We ran HSE06 on a (110) film of PtPdCu2 (about 8 Å thick) and found that its density of states within about 0.2 eV of the Fermi energy is 0.606 states/eV per atom. When omega-phase Ti is calculated with r2SCAN+SOC (remark: doubtful: the average over energy may be far from the value at the Fermi level itself, and can even change the other way), the density of states within about 0.4 eV of the Fermi energy is 1.031 states/eV per atom. When Y4Au3Al (Pmm2) is calculated with r2SCAN+SOC, the density of states within about 0.4 eV of the Fermi energy is 0.730 states/eV per atom. When ordered RhAl0.625Ga0.375 (P1) is calculated with PBEsol, the highest phonon frequency at q = 0 for the cell used in the calculation is 371.8 cm-1 and the E_mix (ref. RhAl and RhGa, both P213) is -0.961 meV atom⁻¹. When Co2Fe3 (P4/mmm) is calculated with HSE06 (remark: doubtful: it includes the strain energy of another functional's geometry), the formation energy is -0.32 eV per atom. When gallium-site carbon (C_Ga) in chalcopyrite GaCuS2 (25% C-doped) is calculated with SCAN, the net spin magnetization integrated over the cell is 1 μ_B and the max. atomic spin moment ms is 0.374 μ_B. When indium-site cadmium (Cd_In) in InAg5 (R32) (1-in-4 replacement) is calculated with TM, the density of states within about 0.4 eV of the Fermi energy is 0.262 states/eV per atom. When the YHOSe(010) surface (P2_1/m) (5.9 Å thick film) is calculated with HSE06, the ionisation energy is 5.31 eV. When a neutral vacancy on the ruthenium sublattice (V_Ru) in RuLi4H6 (R-3c) (44-atom supercell, elemental reference states) is calculated with MACE-MPA-0 (machine-learned potential), the formation enthalpy is 4.13 eV. When iridium-site lutetium (Lu_Ir) (site 1 of 2) in Ir3Fe (P4/mmm) (1-in-24 replacement) is calculated with PBEsol, the lattice constant a is 3.789 angstrom, the lattice constant c is 3.784 angstrom, the average bond length at the dopant site (12 nearest neighbors) is 2.753 angstrom and the atomic volume change ΔΩ/Ω0 is 1.691 %. When CaCsSbBr6 (P312) is calculated with r2SCAN+D3(BJ)-ATM, the calculated largest Eg near the Fermi energy is 3.383 eV and the calculated E_LUMO − E_HOMO is 3.383 eV. We ran HSE12 on InPd2Y2 (P4/mbm) and found that its density of states within about 0.4 eV of the Fermi energy is 0.380 states/eV per atom. When the (100) surface of ZrMnPt2 (I4/mmm) (12.0 Å film) is calculated with PET-OMat-S (machine-learned potential), the surface energy per unit area is 1.68 J m-2. We ran MS0 on a 2D sheet of MnGeCl4 (C2/m) (1 monolayer) and found that its ionisation energy is 6.85 eV. When sulfur-site arsenic (As_S) (site 1 of 2) in ordered CdS0.6Se0.4 (Cm) (1-in-9 replacement) is calculated with MACE-MPA-0 (machine-learned potential), the ΔE_sub is 1.37 eV. We ran HSE06 on RuTlCs2F6 (Fm-3m) and found that its max. atomic spin moment ms is 0.879 μ_B. We ran r2SCAN+rVV10 on indium-site tin (Sn_In) (next to 1 N) in AlIn3N2As2 (Cm) (1-in-12 replacement) and found that its ΔE_sub is 0.36 eV. When Nb5Ru6Pt (C2/m) is calculated with vdW-DF2, the density of states within about 0.4 eV of the Fermi energy is 0.862 states/eV per atom. When the (101) surface of PtCuGa4 (P4/mmm) (6.7 Å film) is calculated with HSE06, the calculated bandgap energy is 0.00 eV. When the CuPt2(100) surface (Cmcm) (7.5 Å thick film) is calculated with PBEsol, the surface energy per unit area is 2.13 J m-2. We ran rev-vdW-DF2 on Hf3Zr3GaBi2 (P-62m) (remark: doubtful: it includes the strain energy of another functional's geometry) and found that its E_mix (ref. Hf6GaBi2 and Zr6GaBi2, both P-62m) is -49.75 meV atom⁻¹. We ran PBEsol0 on a neutral vacancy on the hydrogen sublattice (V_H) (1-fold site) in CaCs2H4 (I4/mmm) (35-atom supercell) and found that its calculated largest Eg near the Fermi energy is 2.802 eV, its calculated E_LUMO − E_HOMO is 1.661 eV, its net spin magnetization integrated over the cell is 1 μ_B and its max. atomic spin moment ms is 0.030 μ_B. When Hf2Sc3N4 (C2/m) is calculated with vdW-DF2 (remark: doubtful: it includes the strain energy of another functional's geometry), the formation energy is -1.68 eV per atom. We ran LDA on the Fe4RuTi5(110) surface (P4/mmm) (8.3 Å thick film) and found that its density of states within about 0.2 eV of the Fermi energy is 0.864 states/eV per atom. When Pd5Ag (C2/m) is calculated with SG4, the V/N is 14.8 Å³ per atom. When the (010) surface of Pt4Pd3 (Immm) (9.8 Å film) is calculated with PBEsol, the surface energy per unit area is 2.09 J m-2. We ran PBEsol on Fe3CrV4 (P4/mmm) and found that its density of states within about 0.4 eV of the Fermi energy is 1.133 states/eV per atom, its spin polarization around the Fermi energy is 30.16 % and its max. atomic spin moment ms is 0.912 μ_B. When Ta substituting for Ti in TiAl2Cl8 (C2/c) (1 in 4) is calculated with DD-RSH-CAM (remark: doubtful), the calculated largest Eg near the Fermi energy is 4.211 eV. We ran r2SCAN on Mn substituting for Fe in BaFe2Al9 (P6/mmm) (1 in 4) and found that its ΔE_sub is 0.14 eV. We ran HSE03 on PdPt4Fe5 (P4/mmm) and found that its calculated bandgap energy is 0.00 eV. When eta-carbide-type Ni2Ti4O is calculated with LDA, the density of states within about 0.4 eV of the Fermi energy is 1.107 states/eV per atom and the max. atomic spin moment ms is 0.000 μ_B. We ran r2SCAN on tantalum-site tungsten (W_Ta) (site 3 of 3) in Ta3HfC3 (R3m) (1-in-12 replacement) and found that its ΔE_sub is 0.68 eV.